Computed values

Calculations on the ALD surface step Ru(CH2CHCHCH2)(CO)3* + O* → Ru(CH2CHCHCH)(CO)3* + OH* on Ru(0001) with 10.1 nm⁻² of preadsorbed O (periodic surface cell of 1.59 square nanometres) with harmonic transition-state theory on r2SCAN+rVV10//rev-vdW-DF2 (remark: the same calculation in rev-vdW-DF2 missed its lab check on clean surfaces' barriers; a ligand is bound by another atom than usual; may be too fast, as any rise to the separated fragments isn't counted) yield a log10(kf/s⁻¹) at 200 °C, per site at unit coverages of -4.4, a log10(kf/s⁻¹) at 300 °C, per site at unit coverages of -0.8 and a log10(kf/s⁻¹) at 400 °C, per site at unit coverages of 1.8.